DFT results

At the optPBE-vdW level, the (11-20) surface of KZnSb [P-6m2] (11.2 Å film) shows an electron affinity of 3.26 eV. According to r²SCAN+rVV10, the (001) surface of CaCO3 [P-1] (18.7 Å film) has an electron affinity of 1.05 eV. At the r²SCAN level, a neutral I-site vacancy (V_I) in a sheet of TlAcI (24-atom cell) (remark: doubtful) shows an electron affinity of 3.45 eV. At the HSE06 level, a KCNSe(0 1 0) slab [P21/c] (3.7 Å film) shows an electron affinity of 1.39 eV. According to HSE06, the (010) surface of Cd4HgSeTe4 [Cm] (9.1 Å film) has an electron affinity of 3.84 eV. According to HSEsol+SOC, a PbO2(1 0 0) slab [Pnma] (12.2 Å film) has an electron affinity of 7.24 eV. According to rVV10, an atomically thin sheet of ordered MoS0.5SeTe0.5 [Cm] (4 layers) (remark: doubtful) has an electron affinity of 4.28 eV. According to HISS, a ZnSrSb2(1 0 0) slab [I4/mmm] (8.7 Å film) has an electron affinity of 3.70 eV.